Computed values

| compound | case | method | remark | result |
|---|---|---|---|---|
| dissociation of adsorbed AlH(CH₃)₂Cl into Al(CH₃)₂Cl* and H* on Al-terminated θ-CuAl₂(001) | - | harmonic transition-state theory on r2SCAN+rVV10//rev-vdW-DF2 | the same calculation in rev-vdW-DF2 missed its lab check on barriers | log10 of the site-normalized backward rate constant in s⁻¹ at unit coverages, 300 °C 11.8 |
| the reaction IrCl3* + SiCl3* → IrCl2* + SiCl4* on Si-terminated IrSi(011) (axes b < a < c) | - | harmonic transition-state theory on optB88-vdW//rev-vdW-DF2 | the same calculation in rev-vdW-DF2 missed its lab check on barriers; the barrier may be far too high, as the path may not begin at the reactant's lowest pose; the path may not begin at the reactant's pose; further bonds break past the saddle | log10 of the site-normalized backward rate constant in s⁻¹ at unit coverages, 300 °C 5.6 |
| loss of the CH₂C(CH)CH₂ ligand from adsorbed Ru(CH₂C(CH)CH₂)(CO)₃, giving Ru(CO)₃* + CH₂C(CH)CH₂*, on Ru(0001) | - | harmonic transition-state theory on optB88-vdW//rev-vdW-DF2 | the same calculation in rev-vdW-DF2 missed its lab check on barriers; only an estimate, as no saddle converged | log10 of the site-normalized backward rate constant in s⁻¹ at unit coverages, 300 °C 9.1 |
| HCl* → Cl* + H* on Si-terminated tetragonal MoSi₂(112) with 9.7 preadsorbed F atoms per nm² | 1.24 nm² cell | harmonic transition-state theory on RPBE//rev-vdW-DF2 | the surface itself rearranges; the layer rearranges into a higher form than its reference, and a lower one may exist; may include a further rebuilding of the surface | log10 of the site-normalized backward rate constant in s⁻¹ at unit coverages, 300 °C 3.3 |
| the reaction Rh(CH3CH(CH2)CH3)F5* → RhF5* + CH3CH(CH2)CH3* on Al/Rh-terminated RhAl(110) | - | harmonic transition-state theory on rev-vdW-DF2 | this method missed its lab check on barriers; only an estimate, as no saddle converged; a reactant or product has no intact minimum | log10 of the site-normalized backward rate constant in s⁻¹ at unit coverages, 300 °C -5.3 |
| elementary step MoO(HCl)NCl* → MoONCl* + HCl* on the Mo/N termination of β-Mo₂N(001) | - | harmonic transition-state theory on optB88-vdW//rev-vdW-DF2 | the same calculation in rev-vdW-DF2 missed its lab check on barriers | log10 of the site-normalized backward rate constant in s⁻¹ at unit coverages, 300 °C 7.6 |
| WOI₂* → WOI* + I* on the Si-terminated tetragonal WSi₂(112) surface | - | harmonic transition-state theory on optB88-vdW//rev-vdW-DF2 | the same calculation in rev-vdW-DF2 missed its lab check on barriers; no saddle, as the path falls straight to the products | log10 of the site-normalized backward rate constant in s⁻¹ at unit coverages, 300 °C 7.6 |
| BN_ads → B_ads + N_ads on CoSi₂(111), Si-terminated | - | harmonic transition-state theory on optB88-vdW//rev-vdW-DF2 | the same calculation in rev-vdW-DF2 missed its lab check on barriers; the surface itself rearranges; the saddle has no imaginary mode on a rigid slab | log10 of the site-normalized backward rate constant in s⁻¹ at unit coverages, 300 °C 10.0 |
| the reaction cyclo[C(CH3)CH2CH2CHCH]* → MeCpH* + H* on Sc/Si-terminated ScSi(010) (axes c < a < b) | MeCpH: 1-methylcyclopentadiene | harmonic transition-state theory on rev-vdW-DF2 | this method missed its lab check on barriers; the barrier may be too low, as DFT didn't follow the whole path | log10 of the site-normalized backward rate constant in s⁻¹ at unit coverages, 300 °C 6.7 |
| reaction Co(acac)2* → Co(CH3C(O)CHC(CH2)O)(acac)* + H* on Al/Co-terminated CoAl(110) | acac: acetylacetonate | harmonic transition-state theory on r2SCAN+rVV10//rev-vdW-DF2 | the same calculation in rev-vdW-DF2 missed its lab check on barriers; the program warned about an electronic state; may be bound too weakly, as this method favours another spin; the slab's lower magnetic state isn't used | log10 of the site-normalized backward rate constant in s⁻¹ at unit coverages, 300 °C 4.7 |
| reaction cyclo[CH(Si)CHCHCHCH]* → (Cp)* + Si* on Ni-terminated δ-Ni2Si(100) (axes b < a < c) | - | harmonic transition-state theory on rev-vdW-DF2 | this method missed its lab check on barriers; the surface itself rearranges | log10 of the site-normalized backward rate constant in s⁻¹ at unit coverages, 300 °C 9.0 |
| dissociation of adsorbed CH₃O into HCHO* and H* on Si-terminated TaSi₂(10-12) | - | harmonic transition-state theory on optB88-vdW//rev-vdW-DF2 | the same calculation in rev-vdW-DF2 missed its lab check on barriers; the surface itself rearranges | log10 of the site-normalized backward rate constant in s⁻¹ at unit coverages, 300 °C 1.4 |
| NH₃* + F* → NH₂* + HF* on Ir(111) | - | harmonic transition-state theory on r2SCAN+rVV10//rev-vdW-DF2 | the same calculation in rev-vdW-DF2 missed its lab check on barriers | log10 of the site-normalized backward rate constant in s⁻¹ at unit coverages, 300 °C 8.4 |
| reaction AlH₂Br(a) → AlHBr(a) + H(a) on Al-terminated γ-TiAl(110) | - | harmonic transition-state theory on r2SCAN+rVV10//rev-vdW-DF2 | the same calculation in rev-vdW-DF2 missed its lab check on barriers; the slab's lower magnetic state isn't used | log10 of the site-normalized backward rate constant in s⁻¹ at unit coverages, 300 °C 8.8; log10 of the fraction of gas-phase collisions with the surface that lead to reaction at 300 °C 0.0 |
| the reaction Al(CH3)Cl2* → AlCl2* + CH3* on Co(0001) | - | harmonic transition-state theory on optB88-vdW//rev-vdW-DF2 | the same calculation in rev-vdW-DF2 missed its lab check on barriers; no saddle, as the path falls straight to the products; a reactant or product has no intact minimum | log10 of the site-normalized backward rate constant in s⁻¹ at unit coverages, 300 °C 9.2 |
| the reaction SiF3CH3* → CH3* + SiF3* on Ru/Si-terminated CsCl-type RuSi(110) | - | harmonic transition-state theory on RPBE//rev-vdW-DF2 | DFT didn't follow the whole path | log10 of the site-normalized backward rate constant in s⁻¹ at unit coverages, 300 °C -1.5; log10 of the fraction of gas-phase collisions with the surface that lead to reaction at 300 °C -21.1 |
| SiCl₃N(C(CH₃)(NCH(CH₃)₂))(CH(CH₃)₂)* decomposition to SiCl₃* and iPr-amd* on NiSi(111) with Ni/Si termination | iPr-amd: N,N'-diisopropylacetamidinate | harmonic transition-state theory on optB88-vdW//rev-vdW-DF2 | the same calculation in rev-vdW-DF2 missed its lab check on barriers; only an estimate, as no saddle converged | log10 of the site-normalized backward rate constant in s⁻¹ at unit coverages, 300 °C -11.9; log10 of the fraction of gas-phase collisions with the surface that lead to reaction at 300 °C -6.4 |
| reaction SiOCH(CH3)2* → CH3CH(CH3)O* + Si* on Si-terminated C54-TiSi2(111) | - | harmonic transition-state theory on RPBE//rev-vdW-DF2 | the surface itself rearranges | log10 of the site-normalized backward rate constant in s⁻¹ at unit coverages, 300 °C 5.9 |
| the reaction CHNH2* → NH2* + CH* on Si-terminated NbSi2(10-12) | - | harmonic transition-state theory on RPBE//rev-vdW-DF2 | - | log10 of the site-normalized backward rate constant in s⁻¹ at unit coverages, 300 °C -6.7 |
| SiH₂OH* dissociation to SiHOH* + H* at the (110) surface of tungsten | - | harmonic transition-state theory on rev-vdW-DF2 | this method missed its lab check on barriers | log10 of the site-normalized backward rate constant in s⁻¹ at unit coverages, 300 °C 9.1 |
| C2* → 2 C* on the Al/Sc-terminated Al₃Sc(111) surface | - | harmonic transition-state theory on RPBE//rev-vdW-DF2 | an adsorbed atom has sunk below the surface | log10 of the site-normalized backward rate constant in s⁻¹ at unit coverages, 300 °C -1.3 |
| the reaction Al(CH3CH(CH2)CH3)I2* → Al(CH3CH(CH2)CH3)I* + I* on Al-terminated Al3Ti(110) | - | harmonic transition-state theory on rev-vdW-DF2 | this method missed its lab check on barriers | log10 of the site-normalized backward rate constant in s⁻¹ at unit coverages, 300 °C 11.8; log10 of the fraction of gas-phase collisions with the surface that lead to reaction at 300 °C 0.0 |
| c-[C(CH₂CH₃)(O)CHCHCHCH]* + O* → c-[C(CH₂CH₃)(O)CHCCHCH]* + OH* on Rh(211) | - | harmonic transition-state theory on optB88-vdW//rev-vdW-DF2 | the same calculation in rev-vdW-DF2 missed its lab check on barriers | log10 of the site-normalized backward rate constant in s⁻¹ at unit coverages, 300 °C 6.4 |
| the reaction Ti(Cp)* + H* → Ti* + CpH* on N/Ti-terminated TiN(100) | - | harmonic transition-state theory on rev-vdW-DF2 | this method missed its lab check on barriers | log10 of the site-normalized backward rate constant in s⁻¹ at unit coverages, 300 °C 11.8 |